First-principles data

| Compound | Symmetry | Theory | Volume per atom [Å3/atom] |
|---|---|---|---|
| Cl4OOsTl | #12 | rVV10 | 22.3 |
| Ca5S6Sr | #12 | DFT-r2SCAN | 23.9 |